{"compound": "aluminum and yttrium co-doped monoclinic Hf0.5Zr0.5O2 (P21/c) on 3.12% and 3.12% of cation sites respectively, with 1.56% of O sites vacant for charge compensation", "system": "stress-free, one quasi-random Hf15Zr15AlYO63 cell", "method": "DFT-LDA", "remark": "not checked against measurements", "total energy relative to the ferroelectric orthorhombic phase (Pca21) [meV per formula unit]": -42.3}
{"compound": "Co:HfO2 in the non-polar Pbcn phase, with Co on 6.25% of cation sites and compensating V_O on 3.12% of O sites", "system": "stress-free, one quasi-random Hf30Co2O62 cell", "method": "GGA-PBEsol", "remark": "not checked against measurements", "total energy relative to the ferroelectric orthorhombic phase (Pca21) [meV per formula unit]": 85.4}
{"compound": "C-doped monoclinic Hf0.5Zr0.5O2 (P21/c) with 3.12% of cation sites substituted", "system": "stress-free, one quasi-random Zr16Hf15CO64 cell", "method": "r²SCAN", "remark": "not checked against measurements", "total energy relative to the ferroelectric orthorhombic phase (Pca21) [meV per formula unit]": -57.6}
{"compound": "Ni:HfO2 in the non-polar Pbcn phase, with Ni on 3.12% of cation sites and compensating V_O on 1.56% of O sites", "system": "stress-free, one quasi-random Hf31NiO63 cell", "method": "r²SCAN", "remark": "not checked against measurements", "total energy relative to the ferroelectric orthorhombic phase (Pca21) [meV per formula unit]": 32.9}
{"compound": "tetragonal (P42/nmc) ZrO2 with Y on 12.5% of the cation sites and compensating vacancies on 3.12% of the O sites, with the dopants filling adjacent cation planes in turn, normal to the polar phase's a axis", "system": "stress-free, Zr28Y4O62 cell", "method": "HSE06 on r2SCAN+rVV10 geometries", "remark": "the same calculation in r2SCAN+rVV10 missed its lab check; the polar phase is strongly distorted", "total energy relative to the ferroelectric orthorhombic phase (Pca21) [meV per formula unit]": -34.5}
{"compound": "Y-doped tetragonal (P42/nmc) ZrO2 with Y on 12.5% of cation sites and compensating vacancies on 3.12% of O sites", "system": "stress-free, one quasi-random Zr28Y4O62 cell", "method": "DFT-LDA", "remark": "the same calculation in r2SCAN+rVV10 missed its lab check; a more distorted form of the stress-free polar phase is lower", "total energy relative to the ferroelectric orthorhombic phase (Pca21) [meV per formula unit]": -73.5}
{"compound": "m-HfO2 (space group P21/c) with uncompensated oxygen vacancies at 6.25% of oxygen sites", "system": "stress-free, Hf32O60 cell", "method": "r²SCAN", "remark": "not checked against measurements", "total energy relative to the ferroelectric orthorhombic phase (Pca21) [meV per formula unit]": -47.3}
{"compound": "monoclinic (P21/c) HfO2 with Al on 12.5% of the cation sites, Ge on 6.25% of the cation sites and compensating vacancies on 3.12% of the O sites", "system": "stress-free, one quasi-random Hf26Al4Ge2O62 cell", "method": "DFT-LDA", "remark": "not checked against measurements; the polar phase is strongly distorted", "total energy relative to the ferroelectric orthorhombic phase (Pca21) [meV per formula unit]": -67.3}